When B at the Σ3(112)[1-10] symmetric tilt GB in fcc Rh (interstitial, 2.83 solute atoms per nm²) is calculated with r2SCAN + Landauer transport (remark: this method missed its lab check on pure metals' clean boundaries; may not be converged), the ΔRA relative to the clean boundary is -0.009 fΩ m², the ASR (area-specific resistance) is 0.359 fΩ m², the mean reflection coefficient for electrons is 45.3 % and the G/A (Landauer) is 1.263 ×10¹⁵ S/m².
We ran r2SCAN + Landauer transport on N at the Σ5 (210)[001] symmetric tilt grain boundary in fcc Cu (interstitial, 1.17 solute atoms per nm²) (remark: this method missed its lab check on pure metals' clean boundaries) and found that its ΔRA relative to the clean boundary is 0.188 fΩ m², its ASR (area-specific resistance) is 0.330 fΩ m², its mean reflection coefficient for electrons is 27.6 % and its G/A (Landauer) is 0.8374 ×10¹⁵ S/m².
We ran PBEsol + Landauer transport on Cl in the asymmetric 52.2° Σ75 (3 -4 0)/(2 -11 10) boundary of a bcc Mo bicrystal (lowest arrangement found, 2.69 solute atoms per nm²) (remark: the same calculation in r2SCAN missed its lab check on pure metals' clean boundaries; the solute changed the boundary's structure) and found that its ΔRA relative to the clean boundary is 0.194 fΩ m², its ASR (area-specific resistance) is 1.10 fΩ m², its average reflection probability R for electrons incident from the (3 -4 0) grain is 57.5 %, its average reflection probability R for electrons incident from the (2 -11 10) grain is 56.9 % and its G/A (Landauer) is 0.5201 ×10¹⁵ S/m².
When the Mo-decorated (11-24)[1-100] symmetric tilt grain boundary in hcp Ru (substituting for Ru, 3.1 solute atoms per nm²) is calculated with PBEsol + Landauer transport (remark: the same calculation in r2SCAN missed its lab check on pure metals' clean boundaries; may not be converged), the ΔRA relative to the clean boundary is 0 fΩ m², the ASR (area-specific resistance) is 0.742 fΩ m², the mean reflection coefficient for electrons is 56.5 % and the G/A (Landauer) is 0.7620 ×10¹⁵ S/m².
We ran PBEsol + Landauer transport on Si substituting for Al at the Σ3 (112)[1-10] symmetric tilt grain boundary in L12 Al3Sc (0.61 solute atoms per nm²) (remark: the same calculation in r2SCAN missed its lab check on pure metals' clean boundaries; may not be converged) and found that its ΔRA relative to the clean boundary is -0.010 fΩ m², its ASR (area-specific resistance) is 1.73 fΩ m², its mean reflection coefficient for electrons is 49.4 % and its G/A (Landauer) is 0.2856 ×10¹⁵ S/m².
When C substitutionals on Si sites at the (011) TB in C54 TiSi2 (0.88 solute atoms per nm², with a the shortest axis and c the longest) is calculated with r2SCAN + Landauer transport (remark: this method missed its lab check on pure metals' clean boundaries), the ΔRA relative to the clean boundary is 0.042 fΩ m², the ASR (area-specific resistance) is 0.866 fΩ m², the mean reflection coefficient for electrons is 34.6 % and the G/A (Landauer) is 0.3998 ×10¹⁵ S/m².
We ran LDA + Landauer transport on Mn solute at the fcc Ir Σ7 (321)[-111] STGB (substituting for Ir, 1.21 solute atoms per nm²) (remark: the same calculation in r2SCAN missed its lab check on pure metals' clean boundaries; what a magnetic solute adds depends strongly on the functional; may not be converged) and found that its ΔRA relative to the clean boundary is 0.029 fΩ m², its ASR (area-specific resistance) is 0.743 fΩ m², its mean reflection coefficient for electrons is 60.1 % and its G/A (Landauer) is 0.8087 ×10¹⁵ S/m².
We ran PBEsol + Landauer transport on P substituting for Al at the Σ3 (112)[1-10] symmetric tilt grain boundary in CsCl-type RuAl (1.15 solute atoms per nm²) (remark: the same calculation in r2SCAN missed its lab check on pure metals' clean boundaries; the solute hardly binds there; the solute's site lies off the boundary plane; may not be converged) and found that its ΔRA relative to the clean boundary is 0.001 fΩ m², its ASR (area-specific resistance) is 0.623 fΩ m², its mean reflection coefficient for electrons is 46.0 % and its G/A (Landauer) is 0.7376 ×10¹⁵ S/m².
When the θ-CuAl2 asymmetric 31° (-5 -3 4)/(-3 2 1) GB with interstitial O (site ranked 1 of 88 from the most stable by a learned potential, 0.91 solute atoms per nm²) is calculated with LAK + Landauer transport (remark: the same calculation in r2SCAN missed its lab check on pure metals' clean boundaries), the ΔRA relative to the clean boundary is 0.063 fΩ m², the ASR (area-specific resistance) is 1.10 fΩ m², the average reflection probability R for electrons incident from the (-5 -3 4) grain is 51.2 %, the average reflection probability R for electrons incident from the (-3 2 1) grain is 49.7 % and the G/A (Landauer) is 0.4600 ×10¹⁵ S/m².
When Sn substituting for Ni at the Σ3 (112)[1-10] symmetric tilt grain boundary in CsCl-type NiAl (2.49 solute atoms per nm²) is calculated with r2SCAN + Landauer transport (remark: this method missed its lab check on pure metals' clean boundaries; the solute changed the boundary's structure; may not be converged), the ΔRA relative to the clean boundary is 0.142 fΩ m², the ASR (area-specific resistance) is 0.433 fΩ m², the mean reflection coefficient for electrons is 31.2 % and the G/A (Landauer) is 0.7211 ×10¹⁵ S/m².
When Cl substituting for Co at the Σ9 (221)[1-10] symmetric tilt grain boundary in fluorite CoSi2 (2.36 solute atoms per nm²) is calculated with LAK + Landauer transport (remark: the same calculation in r2SCAN missed its lab check on pure metals' clean boundaries; the solute changed the boundary's structure; may not be converged), the ΔRA relative to the clean boundary is 1.68 fΩ m², the ASR (area-specific resistance) is 3.73 fΩ m², the mean reflection coefficient for electrons is 75.1 % and the G/A (Landauer) is 0.2010 ×10¹⁵ S/m².
We ran LAK + Landauer transport on Zn substituting for Si at the (110) twin boundary in MnP-type NiSi (1.47 solute atoms per nm²) (remark: the same calculation in r2SCAN missed its lab check on pure metals' clean boundaries; may not be converged) and found that its ΔRA relative to the clean boundary is 0.050 fΩ m², its ASR (area-specific resistance) is 1.24 fΩ m², its mean reflection coefficient for electrons is 42.6 % and its G/A (Landauer) is 0.3437 ×10¹⁵ S/m².